DFT results

[DFT-r2SCAN] Gd4Co3Ga16 (P4/mmm), (111) surface: E_surf = 1.30 J/m²
[DFT-r2SCAN] D022 VNi3 (I4/mmm), (110) surface, no spin: E_surf = 2.99 J/m²
[DFT-r2SCAN] Zr₈O₂N₃(011̄5) slab (No. 166): E_surf = 1.86 J/m²
[DFT-r2SCAN] Pt₃TmSi₂(112) slab (No. 74): E_surf = 1.02 J/m²
[DFT-r2SCAN] AlInAg₂O₄(111̄) slab (No. 10): E_surf = 0.72 J/m²
[DFT-r2SCAN] Co₁₃Fe₂(313̄) slab (No. 12): E_surf = 2.49 J/m²
[r2SCAN+rVV10] BiAg₂Y₅(102) slab (No. 140): E_surf = 1.20 J/m²
[DFT-r2SCAN] Al₅Ge(110) slab (No. 65): E_surf = 0.83 J/m²